DFT results

We ran r2SCAN + spin-orbit coupling on CoSn-type RhPb (crystal structure from r2SCAN) and found that its average Fermi velocity is 7.69 ×10⁵ m/s.
We ran r2SCAN on D022 VNi3 (I4/mmm) (crystal structure from r2SCAN) and found that its average Fermi velocity is 3.74 ×10⁵ m/s.
We ran HSE06 on CaNiGe2 (Cmcm) (r²SCAN geometry, c < a < b setting) and found that its average Fermi velocity is 8.34 ×10⁵ m/s.
When La2Zn3Ge6 (Cmcm) (r2SCAN structure, axes c < a < b) is calculated with r2SCAN, the average Fermi velocity is 5.06 ×10⁵ m/s.